Calculated properties

Compound; Symmetry; Theory; Remark; Energy of mixing ΔE_mix (reference states: AgNbO₃ and LiNbO₃, both in space group R3̄) [meV/atom]
LiAgNb₂O₆; R3; HSE06; doubtful: it includes the strain energy of another functional's geometry; 20.23